First-principles data

ordered ZrBr₁.₅Cl₁.₅ [P6̄2m] by r2SCAN+D3(BJ) -> lattice constant a 6.642 Å, c-axis length 6.134 Å
Ru₅Co₃ [P3m1], Mo on the Ru site (Mo_Ru) (site 4 of 5), 20% Mo doping by DFT-HSE06 -> N(E) within ~0.4 eV of E_F 0.618 states/eV per atom, spin polarisation near the Fermi level -18.24 %, total spin magnetic moment of the cell 6.926 μB, maximum spin magnetic moment on a single atom 2.255 μB
Y6FeTe2 [P-62m] by DFT-PBEsol -> N(E) within ~0.4 eV of E_F 1.045 states/eV per atom, spin polarisation near the Fermi level -0.26 %, maximum spin magnetic moment on a single atom 1.080 μB
Sc₂Hf₃Zr₃N₈ [Fmmm] by N12 -> N(E) within ~0.4 eV of E_F 0.290 states/eV per atom, ΔH_mix relative to ScZr₃N₄ (Pm3̄m) and ScHf₃N₄ (Pm3̄m) -0.702 meV/atom
ZnCr2SnO6 [R3] by DFT-r2SCAN -> lattice constant a 5.137 Å, c-axis length 13.73 Å
TiRhAs [P31m], neutral Rh vacancy defect (Vac_Rh), supercell size: 27 atoms by vdW-DF-cx -> N(E) within ~0.4 eV of E_F 0.792 states/eV per atom
ZrTa₂MoS₈ [Pmm2], neutral Ta vacancy defect (Vac_Ta) (site 2 of 2), supercell size: 24 atoms by MVS (remark: doubtful: the cells may be in different spin or electronic states, so their differences needn't come from the stated change) -> N(E) within ~0.4 eV of E_F 0.426 states/eV per atom, spin polarisation near the Fermi level 7.03 %, total spin magnetic moment of the cell 0.937 μB, maximum spin magnetic moment on a single atom 0.556 μB
Sc₆Sn₂N (111) surface [Fm3̄m], thickness t = 5.1 Å by DFT (LDA) -> N(E) within ~0.2 eV of E_F 1.435 states/eV per atom
bismuth selenobromide (BiSeBr), neutral Se vacancy defect (Vac_Se) in a sheet, supercell size: 36 atoms by HSE12s -> theoretical widest gap in the density of states around E_F 1.312 eV, theoretical energy gap between occupied and unoccupied states 1.312 eV
CsMgBi (100) surface [P4/nmm], thickness t = 10.0 Å by DFT-PBEsol -> electron affinity 2.58 eV
Ti₂RhN [R3̄m] by DFT-HSE06 (remark: doubtful: it includes the strain energy of another functional's geometry) -> ΔE_f -1.31 eV/atom
SnSe2, Bi substituting for Se in a sheet, 1 in 24 by DFT-HSE06 -> theoretical widest gap in the density of states around E_F 0.865 eV, theoretical energy gap between occupied and unoccupied states 0.000 eV
Sn₂GeTe₄ [P1̄], Al on the Sn site (Al_Sn), 1 out of 10 by DFT (LDA) -> N(E) within ~0.4 eV of E_F 0.391 states/eV per atom
WNiAl [Cmmm] by r2SCAN+rVV10 -> N(E) within ~0.2 eV of E_F 0.586 states/eV per atom
WMo₁₁ [Immm], neutral Mo vacancy defect (Vac_Mo) (site 1 of 5), supercell size: 24 atoms by DFT-r2SCAN -> N(E) within ~0.4 eV of E_F 0.647 states/eV per atom
TaRh3 [P63/mmc], (0001) surface, 13.3 Å film by DFT-HSE06 (remark: doubtful: it includes the strain energy of another functional's geometry) -> γ_surf 2.70 J/m^2
alpha-lithia by r2SCAN+D3(BJ)-ATM -> theoretical smallest valence-to-conduction band gap at the same k-point 6.350 eV
Zr₂Co₂Au [P4/mbm] by DFT-r2SCAN -> N(E) within ~0.2 eV of E_F 0.902 states/eV per atom
ordered Ta₀.₅Nb₀.₅Se₄ (100) surface [P422], thickness t = 11.8 Å by DFT-r2SCAN -> work function Φ 5.40 eV
ScPtSn (112̄0) surface [P6₃mc], thickness t = 9.0 Å by r2SCAN+SOC -> N(E) within ~0.2 eV of E_F 0.611 states/eV per atom
Hf4Bi7Sb [I-42m] by HSE12s+SOC -> theoretical electronic band gap 0.00 eV
RuRh₂Pt (100) surface [I4̄m2], thickness t = 5.7 Å by DFT-r2SCAN -> work function Φ 5.06 eV
Hf₄AlP (101) surface [P4/mcc], thickness t = 6.1 Å by DFT-HSE06 -> work function Φ 3.54 eV
Mn₃Ir [Pm3̄m], neutral Mn vacancy defect (Vac_Mn), supercell size: 32 atoms by DFT-r2SCAN (remark: doubtful: the cells may differ in a second way, such as a distortion that only some of them made, so their differences needn't come from the stated change) -> N(E) within ~0.4 eV of E_F 0.686 states/eV per atom, spin polarisation near the Fermi level -5.15 %